Simulation summary

Sn2S3Se (Cm) / r2SCAN+D3(BJ) / lattice constant a 13.65 Å / lattice constant b 3.702 Å / lattice constant c 6.404 Å / β of the conventional cell 117.9 °
MgCd5Se2Te4 (P3m1), As substitutional on Te (site 3 of 4), site fraction 1/12 / r2SCAN / lattice constant a 4.488 Å / lattice constant c 22.23 Å / mean distance from the doped site to its 4 nearest neighbours 2.545 Å / change in volume per atom -1.488 %
MgPt2 (I41/amd), Al substitutional on Mg, site fraction 1/8 / r2SCAN / lattice constant a 3.912 Å / lattice constant c 23.95 Å / mean distance from the doped site to its 12 nearest neighbours 2.781 Å / change in volume per atom -0.637 %
Nb2Cr3Fe (R-3m), Ti substitutional on Nb, site fraction 1/8 / r2SCAN / lattice constant a 4.797 Å / lattice constant c 12.34 Å / mean distance from the doped site to its 16 nearest neighbours 2.882 Å / change in volume per atom -0.542 %
1T-TiS2 (P-3m1), Fe substitutional on Ti, site fraction 1/9 / r2SCAN+rVV10 / lattice constant a 3.402 Å / lattice constant c 5.726 Å / mean distance from the doped site to its 6 nearest neighbours 2.398 Å / change in volume per atom -0.737 %
MnFe2Al (I4/mmm), Si substitutional on Al, site fraction 1/8 / PBEsol / lattice constant a 3.946 Å / lattice constant c 5.601 Å / mean distance from the doped site to its 8 nearest neighbours 2.370 Å / change in volume per atom -0.457 %
MoN (P3m1) / r2SCAN / lattice constant a 2.863 Å / lattice constant c 2.839 Å
Sc2PBi (P63/mmc), As substitutional on Bi, site fraction 1/8 / r2SCAN / lattice constant a 3.927 Å / lattice constant c 13.37 Å / mean distance from the doped site to its 6 nearest neighbours 2.829 Å / change in volume per atom -1.373 %